Simulation summary

vdW-DF2 predicts that atomic Cl adsorbed on Pt(111), with a quarter layer of O in fcc hollows (2×2) (coverage 0.94 per nm²) has a shortest interfacial Cl-Pt bond, adsorbate Cl to substrate Pt of 2.37 Å.